Simulation summary

At the r2SCAN+D3(BJ)-ATM level, K2YO6Br in Fm-3m shows an electron effective mass of 0.56 m0. At the AM05 level, HgZn3Te2S2 in Cm (remark: doubtful: the gap is so narrow that the bands may be inverted) shows an electron effective mass of 0.07 m0. According to PBEsol, Cd3Mg2SSe4 in R3m has an electron effective mass of 0.12 m0. At the r2SCAN level, strontium nitride fluoride (Sr2NF) in Fd-3m shows an electron effective mass of 0.39 m0. According to r2SCAN, SrAl2C2 in P-3m1 has an electron effective mass of 0.36 m0. At the r2SCAN level, LiMgP in R-3m shows an electron effective mass of 0.32 m0. At the r2SCAN level, Ba2AgAsO6 in I4/m shows an electron effective mass of 2.32 m0. According to SOGGA, LiSrAs in P4/nmm has an electron effective mass of 0.16 m0. According to SOGGA, ZnInGaSe2STe in P1 has an electron effective mass of 0.14 m0. According to r2SCAN+rVV10, AlSc2In3N6 in P3m1 (remark: doubtful) has an electron effective mass of 0.52 m0. According to PBEsol, ScPdP in F-43m (remark: doubtful) has an electron effective mass of 0.57 m0. According to optB86b-vdW, Mg2Ge2PSb3 in C2 has an electron effective mass of 0.06 m0.